DFT results

PET-MAD-S 1.6 (machine-learned potential) run on Na3SI [Pm-3m, cubic] finished: bulk modulus K = 19 GPa
PBE run on VMn3O8 [Pmmm, orthorhombic] finished: lattice constant a = 2.861 Å, b lattice parameter = 6.313 Å, lattice parameter c = 6.354 Å, crystal density = 4.974 g/cm3, average nearest-neighbor distance = 1.897 Å, minimum distance from O to its nearest neighbors = 1.891 Å
PBE run on rhombohedral BiFeO3 [R3c, rhombohedral], at 5 GPa finished: highest spin magnetic moment among all atomic sites = 3.653 Bohr magnetons; vs observed: BiFeO3 (perovskite, R3c) at ambient pressure: ordered moment 3.7 μB (for Fe, neutron diffraction)
GLLB-SC run on gamma-Si3N4 [Fd-3m, cubic] finished: theoretical band gap = 5.87 eV; vs observed: band gap 5.05 eV (γ, spinel)
PBEsol run on La2MnCoSi2 [P-4m2, tetragonal], +1.2% uniaxial strain along [110] (remark: doubtful) finished: σ_uniaxial (tensile > 0) = 2.148 GPa
PBE run on TiWRu2 [P4/mmm, tetragonal] finished: DOS within ~0.2 eV of EF = 0.721 states/eV per atom, mean Fermi velocity ⟨vF⟩ = 4.440 10⁵ m/s
PBE run on CdSn3Te4 [Pm-3m, cubic] finished: crystal density = 6.396 g/cm3, average nearest-neighbor distance = 3.167 Å, lattice constant a = 6.334 Å, avg. NN distance at the Cd site (6 neighbors) = 3.167 Å
PBEsol run on HgZn2O3 [R3], +1.2% biaxial strain in the (0001) plane finished: lattice constant a = 5.849 Å, lattice parameter c = 16.55 Å, crystal density = 7.708 g/cm3, average nearest-neighbor distance = 2.015 Å, minimum distance from Hg to its nearest neighbors = 2.195 Å, maximum distance from Hg to its first-shell neighbors = 2.294 Å
MACE-MPA-0+D3(BJ) (machine-learned potential) run on CdSnGe2O7 [C2], -0.8% biaxial strain in the (001) plane finished: energy difference ΔE with respect to the unstrained lattice = 0.788 meV atom⁻¹, mean biaxial stress (tension positive) = -1.207 GPa
PET-OMAD-S+D3(BJ) (machine-learned potential) run on MgCdTe2 [I-42d] finished: average volume per atom = 32.5 Å³ per atom
EAM (force field) run on Fe3Co3Pd2Ni4 [Cm, monoclinic], +3.6% uniaxial strain along [100], other dimensions held finished: energy difference ΔE with respect to the unstrained lattice = 10.73 meV atom⁻¹, σ_uniaxial (tensile > 0) = 7.626 GPa
HSE06 run on rutile (TiO2), +3.6% shear strain between [110] and [001] finished: theoretical minimum direct band gap = 3.294 eV; vs observed: unstrained TiO2 (rutile, P42/mnm): smallest direct gap 3.2 eV